a search for surface states (r²SCAN) run on orthorhombic zinc germanium nitride, face: (1 0 0) finished: theoretical energy range of the band gap covered by surface states = 0.90 eV, theoretical energy by which filled surface states extend into the bandgap = 0.59 eV, theoretical extent of unoccupied surface states into the band gap = 0.31 eV
DFT (r2SCAN) run on CuFeSe2 (copper iron selenide) in P-42m, (100) facet finished: surface energy per unit area = 0.6 J/m^2
DFT (r2SCAN) run on Ga1 Ge3 Rh4(2-1-13) slab in R3 finished: surface energy per unit area = 1.4 J/m^2
hybrid DFT (HSE06) run on Ag2 Ga1 In1 O4 in P2/m finished: theoretical band gap E_g = 1.7 eV